Computed values

With DFT (PBEsol), we obtain for Ni replacing Si at the (112)[1-10] STGB in C11b WSi2 (0.82 nm² per solute atom) (remark: not checked against measurements; the solute relaxes over 1 Å off that site) a solute segregation energy to the energetically preferred site from a substitutional site in bulk WSi2 (negative if bound) of -0.89 eV.